Computed values

When Ir<sub>2</sub>PdLi<sub>3</sub> (Cmmm, orthorhombic) (on the lattice of Ir2PdZn3) is calculated with DFT-HSE06, the density of states within about 0.2 eV of the Fermi energy is 0.604 states/eV per atom. When Ti<sub>3</sub>Fe<sub>2</sub>Zn (P4/mmm, tetragonal) (at 7.5 GPa) is calculated with DFT-r2SCAN, the density of states within about 0.2 eV of the Fermi energy is 0.327 states/eV per atom. When ordered TiSb<sub>0.5</sub>P<sub>0.5</sub> (P6<sub>3</sub>/mmc, hexagonal) (on the lattice of Zr2SbP) is calculated with rSCAN, the density of states within about 0.2 eV of the Fermi energy is 0.503 states/eV per atom. When Sr<sub>2</sub>NiCuAs<sub>2</sub> (P-6m2, hexagonal) (on the lattice of Sr2NiCuP2) is calculated with HISS, the density of states within about 0.2 eV of the Fermi energy is 0.165 states/eV per atom. We ran DFT-r2SCAN on CuAu<sub>2</sub>In (P4/mmm, tetragonal) and found that its density of states within about 0.2 eV of the Fermi energy is 0.270 states/eV per atom, its avg. Fermi velocity v<sub>F</sub> is 12.11 10⁵ m/s, its VRH shear modulus G is 23.77 GPa, its Young's modulus (Voigt–Reuss–Hill average) is 67.14 GPa, its elastic stiffness coefficient c<sub>11</sub> is 160.4 GPa and its elastic stiffness coefficient c<sub>12</sub> is 93.09 GPa. When WRu3 (Pm-3m) is calculated with AM05, the density of states within about 0.2 eV of the Fermi energy is 0.861 states/eV per atom and the avg. Fermi velocity v<sub>F</sub> is 5.061 10⁵ m/s. When PtPdCu6 (P4/mmm) is calculated with r2SCAN+rVV10, the density of states within about 0.2 eV of the Fermi energy is 0.387 states/eV per atom. We ran r2SCAN-L on ZrNiCu4 (F-43m) and found that its density of states within about 0.2 eV of the Fermi energy is 0.423 states/eV per atom. When Ti<sub>2</sub>As (P-62m, hexagonal) is calculated with optB88-vdW (remark: doubtful: the average over energy may be far from the value at the Fermi level itself, and can even change the other way), the density of states within about 0.2 eV of the Fermi energy is 1.225 states/eV per atom. We ran optB86b-vdW on Ti2NbPd (Fm-3m) and found that its density of states within about 0.2 eV of the Fermi energy is 1.065 states/eV per atom and its avg. Fermi velocity v<sub>F</sub> is 2.713 10⁵ m/s. We ran WC on LiAgRuH<sub>6</sub> (P-6m2, hexagonal) (on the lattice of LiInRuH6) and found that its density of states within about 0.2 eV of the Fermi energy is 0.311 states/eV per atom. When Nb2TiSiC4 (P3m1) (+1.5% shear strain between [1-100] and [0001]) is calculated with DFT-HSE06 (remark: doubtful: the k-mesh, or the interpolation on it, may be too coarse), the density of states within about 0.2 eV of the Fermi energy is 0.327 states/eV per atom. We ran DFT-HSE06 on ordered Sn<sub>0.25</sub>Si<sub>0.25</sub>Ge<sub>0.5</sub> (Fmm2, orthorhombic) (+3% biaxial strain in the (010) plane) and found that its density of states within about 0.2 eV of the Fermi energy is 0.023 states/eV per atom. When Ti3In (I4/mmm) (+2% uniaxial strain along [001], other dimensions held) is calculated with v2-sregTM, the density of states within about 0.2 eV of the Fermi energy is 0.920 states/eV per atom and the avg. Fermi velocity v<sub>F</sub> is 2.440 10⁵ m/s. We ran HISS on Ag<sub>3</sub>Al<sub>5</sub> (Amm2, orthorhombic) and found that its density of states within about 0.2 eV of the Fermi energy is 0.221 states/eV per atom. When Zr<sub>2</sub>Sn (I4/mmm, tetragonal) is calculated with DFT (LDA), the density of states within about 0.2 eV of the Fermi energy is 0.865 states/eV per atom and the avg. Fermi velocity v<sub>F</sub> is 3.016 10⁵ m/s. We ran WC on PtGe<sub>2</sub> (Fm-3m, cubic) and found that its density of states within about 0.2 eV of the Fermi energy is 0.428 states/eV per atom and its avg. Fermi velocity v<sub>F</sub> is 7.389 10⁵ m/s. We ran HSE03 on LaMnFeSi<sub>2</sub> (I-4m2, tetragonal) and found that its density of states within about 0.2 eV of the Fermi energy is 0.344 states/eV per atom, its spin polarization near E<sub>F</sub> is -42.70 % and its maximum local spin moment is 4.059 μB. When MoV2C2 (R-3m) (on the lattice of ZrV2C2) is calculated with r2SCAN+rVV10+SOC, the density of states within about 0.2 eV of the Fermi energy is 0.815 states/eV per atom. We ran DFT-HSE06 on AlB2-type MgB2 (P6/mmm) (+4.5% shear strain between [1-100] and [11-20]) and found that its density of states within about 0.2 eV of the Fermi energy is 0.177 states/eV per atom, its avg. Fermi velocity v<sub>F</sub> is 9.811 10⁵ m/s, its strain energy E<sub>s</sub> is 10.32 meV per atom and its shear component of the stress tensor is 8.839 GPa. When TaNbVSi<sub>6</sub> (P2, monoclinic) is calculated with BEEF-vdW, the density of states within about 0.2 eV of the Fermi energy is 0.429 states/eV per atom. We ran HSEsol on WSi<sub>2</sub>C<sub>3</sub> (P3m1, trigonal) and found that its density of states within about 0.2 eV of the Fermi energy is 0.200 states/eV per atom. We ran BLYP on BaSr<sub>2</sub>Zn (P4/mmm, tetragonal) and found that its density of states within about 0.2 eV of the Fermi energy is 1.237 states/eV per atom and its avg. Fermi velocity v<sub>F</sub> is 2.981 10⁵ m/s. When ScAuZn<sub>2</sub> (Fm-3m, cubic) is calculated with optB86b-vdW, the density of states within about 0.2 eV of the Fermi energy is 0.307 states/eV per atom and the avg. Fermi velocity v<sub>F</sub> is 6.501 10⁵ m/s.